| compound | space group | case | theory | remark | result |
|---|---|---|---|---|---|
| CHOH adsorbed on Ir(211) precovered with 1.6 acac per nm² | - | 1.82 nm² cell, acac: acetylacetonate | rev-vdW-DF2 | the layer has a lower arrangement that the search missed; the search may have missed a lower arrangement of the layer | d(C_ads–Ir_surf), shortest 2.09 Å; d_C–H of the adsorbed species 1.10 Å; d_C–O of the adsorbed species 1.36 Å; d_O–H of the adsorbed species 0.99 Å |
| Mg-substituted m-phase HfO2 (P21/c) with a Mg cation fraction of 6.25% and a compensating O-vacancy fraction of 3.12% | - | clamped to the polar phase's (001) plane at -2% biaxial strain, in its own lowest orientation, one quasi-random Hf30Mg2O62 cell | r2SCAN+rVV10 | - | ⟨Z*⟩ of Mg 2.23 e; ⟨Z*⟩ of Hf 5.06 e; ⟨Z*⟩ of O -2.52 e |
| HfO2(001) (monoclinic, fluorinated, bridging F: 7.6 nm⁻²) | - | C atom (bonded to 3 H and C) of intact adsorbed EtOH, coverage 0.95 per nm² | r2SCAN on r2SCAN+rVV10 geometries | one of several forms of this termination; the surface is metastable, as it has a lower form | Bader atomic charge q(C) in the electronic ground state 0.06 e; Bader charge of C with the core hole (hole charge included) -1.15 e; change in adsorbate Bader electron population from the ground state to the core-hole state (overestimates electron transfer) 0.09 |
| CTa2 | P-3m1 | Y substitutional on Ta, rich limits set by the pure elements or spontaneous vacancies, ignoring other compounds | r2SCAN | not checked against measurements | heat of solution of bulk yttrium at the Ta-rich limit 2.00 eV; heat of solution of bulk yttrium at the C-rich limit 0.90 eV |
| zincite (OZn) | - | Cu-N pair (Cu_Zn–N_O), in its lowest form at each charge | HSE06 | not checked against measurements | lowest principal elastic dipole moment at charge +2 and EF = Ev (positive sign: defect expands the lattice) 10.4 eV; middle eigenvalue of the elastic dipole tensor, charge state +2, EF at the valence band maximum (positive for lattice expansion) 19.3 eV; largest principal value of the elastic dipole tensor in charge state +2 with the Fermi level at the VBM (positive for lattice expansion) 21.3 eV |
| wurtzite GaN | P6_3mc | F-P pair (F_N–P_N), charge +2, Cs symmetry, local vibrational mode: the 3rd highest of 4, in a phonon gap | r2SCAN | its lab check passed, but had no case like this | harm. freq. 455 cm⁻¹; harmonic frequency calculated in the 72-atom host supercell with one k-point 458 cm⁻¹ |
| tetragonal P4mm PbTiO3(001) ferroelectric capacitor with Au(001) electrodes under short-circuit boundary conditions | - | 16 cation planes thick, ending in TiO2 below and PbO above, fcc Au strained to fit the film, abrupt single-domain model, polarized toward the top interface | r2SCAN+rVV10 | not checked against measurements; the electrode is strained by up to 5.7% | ratio of the out-of-plane polarization in the middle of the film to that of the bulk 84 % |
| clean anatase TiO2(101) | - | Si atom (bonded to O and 3 C) of intact adsorbed SiMe3(OMe), coverage 0.86 per nm² | r2SCAN+rVV10 | - | Si–O bond length 1.71 Å; min. Si-C bond distance 1.86 Å; largest bond length d(Si–C) 1.87 Å; Δz above the uppermost heavy atom of the adsorbate-free surface 2.6 Å |